DFT results

γ-TiCu (space group No. 129) by PBE => average DOS within approximately ±0.2 eV of the Fermi level 0.603 states/eV per atom, average Fermi velocity 3.895 10⁵ m/s
TaWMoN3 (space group No. 146) by optB88-vdW => average DOS within approximately ±0.2 eV of the Fermi level 0.513 states/eV per atom
BePbAs2 (space group R3m), -3.6% uniaxial strain along [11-20] by r2SCAN => average DOS within approximately ±0.2 eV of the Fermi level 0.108 states/eV per atom
AgAl (space group No. 198) by r²SCAN+SOC => average DOS within approximately ±0.2 eV of the Fermi level 0.234 states/eV per atom